Zr4TiN5 in I4/m, (110) surface, 20.1 Å film by r²SCAN+SOC => mean density of states in a window of roughly ±0.2 eV centred on E_F 0.413 states/eV per atom